{"compound": "initially bare Mo(100), after adsorbing 7.6 F per nm²", "system": "0.79 nm² cell", "method": "r2SCAN+rVV10", "remark": "from a provisional projection; r2SCAN+rVV10's magnetism here may be an artefact", "pre-modification mean ICOHP of the Mo-Mo back bonds that survive, at surface Mo that becomes bonded to 1 added F [eV]": -2.18, "mean ICOHP of remaining molybdenum–molybdenum back bonds after the modification at surface Mo attached to 1 added F [eV]": -1.91}